DFT results

In1 S4 Sb1 (P2/m)
functional: HSE06
electronic permittivity: 6.92
refractive index: 2.63
birefringence: 0.438
reflectance below the gap: 0.202
electronic polarisability: 21.9 Å³ per formula unit

C12H8MnN4S2 (C2/c)
functional: r²SCAN+rVV10 and HSE06
electronic permittivity: 3.21
ionic permittivity: 1.70
refractive index: 1.79
birefringence: 0.322
reflectance below the gap: 0.081
electronic polarisability: 31.9 Å³ per formula unit

AuSb(PO4)2 (C2/m)
functional: HSE06
electronic permittivity: 2.75
refractive index: 1.66
birefringence: 0.115
reflectance below the gap: 0.061
electronic polarisability: 15.8 Å³ per formula unit

Ni1 O6 Sc1 Te1 (P4₂nm)
functional: r²SCAN+U and HSE06
electronic permittivity: 5.24
ionic permittivity: 8.01
refractive index: 2.29
birefringence: 0.365
reflectance below the gap: 0.154
electronic polarisability: 13.9 Å³ per formula unit

Rb2KInF6 (P21/c)
functional: HSE06
electronic permittivity: 1.98
refractive index: 1.41
birefringence: 0.002
reflectance below the gap: 0.029
electronic polarisability: 11.0 Å³ per formula unit

Ba2CaCuGa2F14 (C2/c)
functional: HSE06
electronic permittivity: 2.27
refractive index: 1.51
birefringence: 0.009
reflectance below the gap: 0.041
electronic polarisability: 19.1 Å³ per formula unit

Ag2 Ba1 S2 Se2 Si1 (C2)
functional: r²SCAN and r²SCAN+rVV10
electronic permittivity: 6.18
ionic permittivity: 5.08
refractive index: 2.49
birefringence: 0.202
reflectance below the gap: 0.182
electronic polarisability: 29.2 Å³ per formula unit

LiAlCl4 (P21/c)
functional: HSE06
electronic permittivity: 2.48
refractive index: 1.57
birefringence: 0.036
reflectance below the gap: 0.050
electronic polarisability: 11.6 Å³ per formula unit

F1 P3 Sr5 (P6₃/mcm)
functional: HSE06
electronic permittivity: 6.78
refractive index: 2.60
birefringence: 0.110
reflectance below the gap: 0.198
electronic polarisability: 35.7 Å³ per formula unit

Mg1 O6 Rh1 Y2 (P2₁/c)
functional: PBEsol+U
electronic permittivity: 7.67
ionic permittivity: 11.9
refractive index: 2.77
birefringence: 0.377
reflectance below the gap: 0.220
electronic polarisability: 18.5 Å³ per formula unit

Mg1 Sb2 Se4 (C2/m)
functional: HSE06
electronic permittivity: 8.29
refractive index: 2.88
birefringence: 0.655
reflectance below the gap: 0.235
electronic polarisability: 33.6 Å³ per formula unit

LiGaS2 (Pna21)
functional: r2SCAN
electronic permittivity: 4.54
ionic permittivity: 2.74
refractive index: 2.13
birefringence: 0.041
reflectance below the gap: 0.131
electronic polarisability: 10.4 Å³ per formula unit

Ba1 F8 Y2 (C2/m)
functional: HSE06
electronic permittivity: 2.37
refractive index: 1.54
birefringence: 0.025
reflectance below the gap: 0.045
electronic polarisability: 11.5 Å³ per formula unit
expt.: refractive index = 1.51 (monoclinic, at 1000 nm, average over directions)

Ca8 N4 S1 (F4̄3m)
functional: HSE06
electronic permittivity: 6.93
refractive index: 2.63
birefringence: 0.000
reflectance below the gap: 0.202
electronic polarisability: 46.3 Å³ per formula unit

F3 Nb2 O2 (C2/c)
functional: HSE06
electronic permittivity: 5.54
refractive index: 2.35
birefringence: 0.640
reflectance below the gap: 0.163
electronic polarisability: 13.0 Å³ per formula unit

B2 O6 Rb1 Sb1 (Cc)
functional: r2SCAN
electronic permittivity: 2.89
ionic permittivity: 3.92
refractive index: 1.70
birefringence: 0.090
reflectance below the gap: 0.067
electronic polarisability: 11.8 Å³ per formula unit